Simulation summary

formula  symmetry  system  functional  remark  result
As3 Ga6 P1 Sb2  C222  neutral arsenic-on-gallium antisite defect (next to 2 As and 2 Sb), relative to the pure elements, supercell of 24 atoms  PBEsol  doubtful: it relaxed to a cell whose proportions differ from the given one's by over 8%  formation energy E$_{f}$ 1.57 eV
Cd1 F2  P4$_{2}$/mnm  zinc substituting for cadmium, site fraction 1/8  r2SCAN  -  ΔE$_{sub}$ -0.27 eV
H1 S1 Sc1  P-6m2  cadmium substituting for scandium, site fraction 1/8  HSE06  -  calculated maximum gap around the Fermi energy 1.654 eV; calculated occupied-unoccupied gap 0.000 eV
monoclinic Ba$_{2}$TiO$_{4}$  -  strontium substituting for barium (6-fold site), site fraction 1/8  r2SCAN  -  ΔE$_{sub}$ 0.10 eV
Ti1 W8  I4/mmm  (100) surface plane, t$_{film}$ = 9.5 Å  PBEsol  -  density of states within about 0.2 eV of the Fermi energy 0.760 states/eV per atom
Cd1 Sb2 Sn1  I-42d  (110) surface plane, t$_{film}$ = 4.6 Å  HISS+SOC  -  electron affinity 4.21 eV
Al4PAs3  Pmn21  Ti substituting for Al (site 3 of 4), 1 in 16  DD-RSH-CAM  doubtful: the run may have ended in a false, metastable or unconverged electronic or spin state  calculated maximum gap around the Fermi energy 0.536 eV; calculated occupied-unoccupied gap 0.000 eV
α-FeSi$_{2}$  -  iridium substituting for silicon, site fraction 1/16  r2SCAN+SOC  -  ΔE$_{sub}$ 0.58 eV
F3 Lu1  Pm-3m  sulfur substituting for fluorine, site fraction 1/24  r2SCAN  doubtful  max. atomic spin moment m$_{s}$ 0.744 Bohr magnetons
Cu2 La2 O5  Pbam  (010) surface plane, t$_{film}$ = 20.8 Å  r2SCAN+D3(BJ)  -  density of states within about 0.2 eV of the Fermi energy 0.295 states/eV per atom
In2MnTeO8  Cmmm  Pb substituting for In, 1 in 4  HISS  -  calculated occupied-unoccupied gap 1.094 eV; total spin magnetic moment of the cell 7 Bohr magnetons; max. atomic spin moment m$_{s}$ 3.401 Bohr magnetons
MgCd3Zn2Te5S  Cm  -  LDA  -  calculated band-gap energy 0.49 eV